crystal & space group & case & theory & surface energy per unit area [J m⁻²] \\
\hline
cristobalite-like GeSe$_{2}$(110) surface & I-42d & 12.2 Å film & PBEsol & 0.5 \\
VTaC$_{2}$(110) surface & P4/mmm & 8.7 Å film & SevenNet-0 (machine-learned potential) & 1.3 \\